[PBEsol+DMFT] TiMnTe4 in P-3m1: maximum long-time d-shell magnetic moment in the paramagnetic phase = 3.096 Bohr magnetons, maximum equal-time d-shell moment = 3.330 Bohr magnetons
[PBEsol+SOC] tetragonal Ca₅AuZn₄ in P4/mmm, no. 123, Sr_Ca (site 2 of 3), 10% Sr substitution: mean density of states in a window of roughly ±0.4 eV centred on E_F = 0.673 states/eV per atom
[r2SCAN] Ti2WCu4Al in P21/m, (010) surface, 5.0 Å film: avg. NN distance r_NN = 2.504 Å, extent of the slab's atomic coordinates along the surface normal = 3.445 Å, shortest interatomic distance d_min = 2.406 Å
[SevenNet-l3i5 (machine-learned potential)] monoclinic Al₅N₂PSbAs in Cm, no. 8: E_f = -0.49 eV per atom
[HSE06] monoclinic BaLa₂SnO₆ in P2₁/c, no. 14: a = 5.837 Å, cell parameter along the b axis = 6.332 Å, unit-cell parameter c = 10.51 Å
[PET-OMat-S (machine-learned potential)] MgPt2Al in I4/mmm, (100) surface, 10.2 Å film: surface energy σ = 1.26 J/m²
[MS1] tetragonal MoCu (110) surface in P4/mmm, no. 123, d_slab = 9.1 Å: surface energy σ = 2.58 J/m²
[PBEsol] orthorhombic Co₅Cu₂ (100) surface in Immm, no. 71, d_slab = 3.7 Å: surface energy σ = 2.64 J/m²